DFT results

Within DFT-r2SCAN, ZrVCr (Imma) is found to have a magnitude of e²qQ/h at the V site of 1.72 MHz, a V NQR frequency ν_NQR (highest line) of 0.350 MHz, a Cr-site V_zz of 0.67 ×10²¹ V/m², an asymmetry parameter of the electric field gradient at Cr of 0.91, a magnitude of e²qQ/h at the Cr site of 2.42 MHz and a Cr NQR frequency ν_NQR (highest line) of 1.37 MHz.